Computed values

the reaction Ru(Me-amd)2(CO)2* → Ru(Me-amd)2(CO)* + CO* on Ru(10-15) precovered with 1.8 Me-amd per nm² (1.69 nm² cell, Me-amd: N,N'-dimethylacetamidinate) was studied in harmonic transition-state theory on rev-vdW-DF2 (remark: this method missed its lab check on clean surfaces' barriers; may be too fast, as any rise to the separated fragments isn't counted), where its log10 of the forward rate constant in s⁻¹ (200 °C) equals 7.8, its log10 of the forward rate constant in s⁻¹ (300 °C) equals 8.6 and its log10 of the forward rate constant in s⁻¹ (400 °C) equals 9.2.
The Be_Al-V_N associate in aluminum nitride (spin-1/2 center with charge -1, near-Cs symmetry) was studied in hybrid DFT (HSE06), where its net spin on all the Al atoms equals 0.71 electrons, its net spin on all the Be atoms equals 0.01 electrons and its net spin on all the N atoms equals 0.28 electrons.
A C atom (bonded to O and Co, and to N of the surface) of intact adsorbed CoCp(CO)2 on clean GaN(10-10) (coverage = 1.01/nm2) was studied in PBEsol ΔSCF on r²SCAN+rVV10 geometries (remark: its lab check passed, but had no case like this; less sure, as electrons probably drifted into a level that the hole pulls down), where its core-level C 1s binding energy (from the vacuum level of the adsorbate-free surface, calibrated to one measured line) equals 291.97 eV.
Mn_Si at the (103)[010] symmetric tilt grain boundary in C11b MoSi2 (one solute per 0.99 nm² of boundary area) was studied in DFT (r2SCAN) (remark: not checked against measurements), where its segregation energy from a substitutional site in bulk MoSi2 (negative if bound) (most stable site) equals -1.44 eV.
An In atom (bonded to 6 O; to 5 O without the defect; 3.43 Å from the defect) at an O vacancy holding one H (charge +1; as H on metal; the missing O was bonded to 1 In, 2 Ga and 1 Zn; nearest metals Ga at 1.8 Å, Zn at 2.2 Å, In at 2.4 Å, Ga at 3.1 Å and Zn at 3.5 Å) in amorphous indium gallium zinc oxide with an atomic ratio of In:Ga:Zn = 2:3:1 was studied in HSE06 on r²SCAN geometries (remark: such values missed their lab check, which had only other elements; a learned potential made the glass; includes a lasting rearrangement of the glass), where its quadrupole coupling C_Q of ¹¹⁵In equals 262 MHz.
Within DFT-PBEsol, an anatase TiO2/SnO2 (001) superlattice (alternating 5 and 1 cation layers, stress-free, space group I-4m2, axes of the ideal anatase cell with a ≤ b) (remark: the same calculation in r2SCAN+rVV10 missed its lab check) is found to have a soft-mode frequency along a of 107 cm-1, a soft-mode frequency along b of 107 cm-1, a soft-mode frequency along c of 348 cm-1, a soft-mode share of the ionic permittivity along a of 0.14, a soft-mode share of the ionic permittivity along b of 0.14 and a soft-mode share of the ionic permittivity along c of 0.38.
Within hybrid DFT (HSE06), a C vacancy near the interface of SiO2 on the polar faces of 4H-SiC (model 3) (depth 0.7 Å in 4H-SiC from interface 2, C-face (000-1) 4H-SiC/SiO2, 4-fold Si-coordinated site) (remark: one site in one model; this method missed its lab check) is found to have an isotropic Si-29 hyperfine coupling of the atom with the most spin (charge state -1) of -378.8 MHz.
Within HISS, interstitial O near the interface of Hf0.5Zr0.5O2/SiO2 on Si(001) (0.9 Å into the amorphous SiO2 from interface 1, the upper (001) face of Si against SiO2, bonded to 2 Si at charge +1, bonded to 2 Si at charge -2) (remark: one site in one model; its rebonding leaves an atom further out short of a bond; the defect moves or rebonds away from this site; not converged with the cell's size; the same calculation in HSE06 missed its lab check) is found to have an effective correlation energy U (charge 0) of 0.63 eV.
wurtzite GaN co-doped with Zn (16.7% of cation sites) and Zr (16.7% of cation sites) ((0001) thin film, in-plane biaxial strain 0%, one Ga32Zn8Zr8N48 quasirandom supercell, homogeneous ferroelectric switching along the path through the planar h-BN-like configuration) was studied in HSE06 on r²SCAN+rVV10 geometries (remark: not checked against measurements), where its switching barrier equals 365.9 meV per formula unit.
Within PBEsol on HSE06 geometries, the B_Si-Ni_i associate in silicon (charge 0, spin 1/2, about Cs symmetry, nucleus: Si with 1 B at 2.17 Å, 3 Si at 2.38 to 2.42 Å and 1 Ni at 2.54 Å, 2.54 Å from the atom with the most spin) (remark: another electronic state than HSE06's) is found to have a net spin on the atom (in its Voronoi cell) of 0.014 electrons.
Within DD-PBE0, oxygen interstitial (O_i) in amorphous Ga-Zn oxide with Ga:Zn = 1:5 (at a site where it rests at charge 0 as a peroxide ion, with O bonded to Ga at 1.93 Å, Zn at 2.03 Å, Zn at 2.18 Å, and O bonded to Zn at 2.07 Å, Ga at 2.25 Å) (remark: a learned potential made the glass; not checked against measurements, and a related check on crystals missed; a single hole may be bound too weakly; one site in one model; includes a lasting rearrangement of the glass) is found to have an effective correlation energy U of -0.48 eV.
BAs in F-43m (in shear on (110) along [1-10], other stresses relaxed) was studied in DFT-PBEsol (remark: not checked against measurements; another distortion may set in much earlier), where its engineering shear strain at the peak stress equals 38.5 %.
Within transition-state theory on HSE06-D3(BJ)//r²SCAN+rVV10, the reaction O-H* + WF6 → O-WF5* + HF (first ligand exchange) on α-cristobalite SiO2 (101) bearing 2.4 Me3SiO groups/nm² and 2.4 OH/nm² (in-plane supercell area of 1.63 nm²) (remark: r2SCAN+rVV10 missed its lab check on barriers) is found to have a log10 of the rate constant of crossing the barrier in s⁻¹ (from the adsorbed state, 300 °C) of 2.1 and a log10 of the rate constant of crossing the barrier in s⁻¹ (from the adsorbed state, 400 °C) of 3.5.
A surface O atom (bonded to 3 Al, and to Hf of the adsorbate; 0.2 Å above the adsorbate-free surface's top heavy atom; one of 2 alike) beside intact adsorbed HfCl4 on Al2O3(1-102) (α phase, clean surface) (coverage = 0.82/nm2) was studied in r²SCAN+rVV10, where its shortest bond length O-Al equals 1.87 Å, its longest bond length O-Al equals 2.27 Å and its bond length O-Hf (to the adsorbate) equals 2.10 Å.
the splitting of surface-bound HI into adsorbed hydrogen and iodine atoms on Si/Ti-terminated Ti5Si3(0001) was studied in optB88-vdW//rev-vdW-DF2 (remark: the same calculation in rev-vdW-DF2 missed its lab check; the program warned about an electronic state; the saddle is mainly another motion than the bond's breaking), where its activation barrier from the adsorbed reactant equals 0.04 eV and its energy of the transition state relative to the gas-phase reactant equals -0.79 eV.
Within rev-vdW-DF2, the band of the N-H stretch of weakly hydrogen-bonded NH bonded to two Si (one mode per cell) at the reacting site before the step N-H* + N-HfCl3* → (N)2HfCl2* + HCl (earlier: HfCl4 binds at N-H and loses Cl as HCl) on β-Si3N4(0001) with 6.0 NH2 and 6.0 NH per nm² (1.5 nm² cell) is found to have a mean length of the stretching bonds of 1.024 Å.
Within TASK on r²SCAN geometries, cubic BN (F-43m) with Sn on 3.12% of the B sites (2.7×10²¹ cm⁻³) (periodic array of neutral dopants, at the undoped r2SCAN lattice, no spin-orbit coupling) (remark: not checked against measurements) is found to have a band velocity relative to the undoped band's (corrected for the array's band folding, at the Fermi surface) of 0.90, a spectral weight kept by the unfolded band (at the Fermi surface) of 87 %, a share of the band on Sn (at the Fermi surface) of 10 % and a share of the band on the replaced atom before doping (at the Fermi surface) of 1.9 %.
Within DFT (r2SCAN), a Zn atom (bonded to 4 O; 3.20 Å from the defect) at two interstitial H from a split H2 (charge 0; as one H on metal and a hydroxyl; the metals nearest to either H are Zn at 1.9 Å, In at 1.9 Å, Ga at 2.4 Å, In at 2.5 Å and Zn at 3.2 Å) in amorphous InGaZnO4 of low density (4.75 g/cm³) (remark: such values missed their lab check; a learned potential made the glass) is found to have a quadrupole coupling C_Q of ⁶⁷Zn of 34.2 MHz and a field-gradient asymmetry η of 0.25.
Within RPBE//rev-vdW-DF2, CH3CH2I* dissociation to CH3CHI* + H* on I/Rh(111) with 5.0 I atoms/nm² (in-plane cell area 1.01 nm²) is found to have a reverse activation barrier from the separately adsorbed products of 0.62 eV and an energy of the transition state relative to the gas-phase reactant of 2.07 eV.
Within r²SCAN-D4//rev-vdW-DF2, solid Co(C12H28NSi2)2 (C12H28NSi2 has SMILES CC(C)(C)C(=C[Si](C)(C)C)[N-][Si](C)(C)C) (2 formula units per primitive cell of the C2/c molecular crystal) (remark: the same calculation in rev-vdW-DF2 missed its lab check on differences between like compounds) is found to have a static sublimation energy (no vibrations) of 126.1 kJ/mol, a sublimation enthalpy at 298 K (estimated as the static energy minus 2RT) of 121.2 kJ/mol and a D4 dispersion part of the static sublimation energy of 97.9 kJ/mol.
Within harmonic transition-state theory on RPBE//rev-vdW-DF2, the transfer of one hydrogen atom from SiH3Cl* to the surface, leaving SiH2Cl*, on CoSi(100) (Co/Si-terminated, 3.4 preadsorbed CH2CHCH2/nm²) (in-plane cell area 1.17 nm²) (remark: the layer rearranges into a higher form than its reference, and a lower one may exist; it may split as it lands; the reactant is unbound in this method, so this means little) is found to have a log10 of the forward rate constant in s⁻¹ (200 °C) of 11.4, a log10 of the forward rate constant in s⁻¹ (300 °C) of 11.7 and a log10 of the forward rate constant in s⁻¹ (400 °C) of 11.9.
Ir(C2H4)2Cp adsorbed on Ir(211) precovered with 7.7 NH per nm² (1.82 nm² cell) was studied in rev-vdW-DF2 (remark: this method missed its lab check on clean surfaces), where its formation energy (against Ir(C2H4)2Cp(g)) equals -1.05 eV and its change in adsorption energy from the clean surface (positive if weaker) equals 3.87 eV.
A Ga atom (bonded to 4 O; 2.79 Å from the defect) at interstitial H (charge -1; as H on metal; nearest metals Ga at 1.6 Å, Ga at 2.3 Å, Ga at 2.8 Å, Ga at 2.9 Å and Zn at 3.0 Å) in amorphous Ga-Zn oxide (Ga:Zn = 5:1) was studied in LAK on r²SCAN geometries (remark: such values missed their lab check; a learned potential made the glass; usually not the lowest form at this charge), where its quadrupole coupling C_Q of ⁷¹Ga equals 12.4 MHz.
Within rev-vdW-DF2, the reaction SiIN(C(CH3)(NCH(CH3)2))(CH(CH3)2)* → SiN(C(CH3)(NCH(CH3)2))(CH(CH3)2)* + I* on Co/Si-terminated CoSi2(110) (remark: not checked against measurements) is found to have a reaction energy (each species adsorbed separately) of -0.97 eV.
adsorbed Mo(CO)6 on bare Ta(110) (non-dissociative adsorption, θ = 0.81 nm⁻²) was studied in r²SCAN+rVV10 (remark: this method missed its lab check), where its adsorption energy (negative if bound) equals -10.38 eV.
Within LAK on r²SCAN geometries, a Zn atom (bonded to 4 O at 1.93 to 2.09 Å) in amorphous In-Zn oxide (In:Zn = 1:2) (defect-free, quenched sample 3) (remark: such values missed their lab check; a learned potential made the glass) is found to have a quadrupole coupling C_Q of ⁶⁷Zn of -12.9 MHz.
Within hybrid DFT (HSE06), interstitial Ge near the interface of HfO2/SiO2 on Si0.75Ge0.25(001) strained to Si (2.3 Å into the amorphous SiO2 from interface 4, the lower (001) face of Si0.75Ge0.25 against SiO2, bonded to 3 O at charge +2, bonded to 1 H + 1 O + 1 Si at charge 0) (remark: one site in one model) is found to have a net spin moment (charge state +1) of 1 μB, a length of the Ge atom's shortest bond, to O (charge state +1) of 1.873 Å, an intrinsic atomic orbital (IAO) charge of the Ge atom (charge state +1) of 0.54 e and a largest Hirshfeld spin of one atom, on Ge (charge state +1) of 0.55 μB.
Within PBE0-D3(BJ)/SMD//B3LYP-D4, H3PO4 attack on a Si(OSiH3)(OH)2-OSiH3 cluster representing SiO2 with Si–O bond rupture in aqueous medium (1 further explicit water, etchant at 1 mol/L, associative path) (remark: this method missed its lab check; the change with temperature is unreliable) is found to have a log10 of the Eyring rate per bond in s⁻¹ (80 °C, 1 mol/L of etchant) of -0.3 and a log10 of the Eyring rate per bond in s⁻¹ (160 °C, 1 mol/L of etchant) of 0.1.
gaseous SiMe2(OH) (name: hydroxodimethylsilicon) was studied in binary-encounter-Bethe (BEB) theory on G0W0 levels//ωB97X-D3(BJ) (remark: not checked against measurements), where its electron energy at the peak of the ionization cross section equals 72 eV.
Within optB86b-vdW, a pair of In2Te3 monolayers isostructural with α-In2Se3 and stacked as AbBcA (lower, fourfold side down) and BaCcB (upper, fourfold side up) (anion positions in capital letters, lowest atomic plane first) (remark: not checked against measurements; a layer's own planes slip at some shifts, so it may keep its form only by symmetry) is found to have a valence band maximum relative to the vacuum above of -4.642 eV and a conduction band minimum relative to the vacuum above of -4.290 eV.
Y/Nb-substituted SrZrO3 in the perovskite structure (1 Zr-site Y and 1 Zr-site Nb per 8 f.u.) (zero-stress geometry in P-1, lowest-energy atomic arrangement found, axes chosen so that apc ≤ bpc ≤ cpc) was studied in PBEsol on r²SCAN+rVV10 geometries (remark: not checked against measurements), where its mean Born effective charge of Sr along a equals 2.44 e, its mean Born effective charge of Sr along b equals 2.49 e, its mean Born effective charge of Sr along c equals 2.55 e, its mean Born effective charge of Zr along a equals 5.95 e, its mean Born effective charge of Zr along b equals 5.93 e and its mean Born effective charge of Zr along c equals 5.91 e.
Within rev-vdW-DF2, CH3CH2I adsorbed on Mo(110) precovered with 3.6 PF3 per nm² (1.12 nm² cell) is found to have a shortest bond from adsorbate I to surface Mo of 2.79 Å, a longest C-H bond length within the adsorbate of 1.11 Å, a C-C bond length within the adsorbate of 1.49 Å and a C-I bond length within the adsorbate of 2.33 Å.